Calculated properties

Compound & Theory & Remark & Forward barrier on the proposed reaction coordinate, measured from the reactants adsorbed apart from each other [eV] \\
\hline
reaction of surface-bound N2H4 with one bromine adatom that leaves NH2NH and HBr adsorbed on the Mo/N-terminated (001) face of beta-phase Mo2N & r²SCAN+rVV10//rev-vdW-DF2 & the same calculation in rev-vdW-DF2 missed its lab check; a lower minimum lies just before the saddle; no saddle, and the path may rise further & 1.89 \\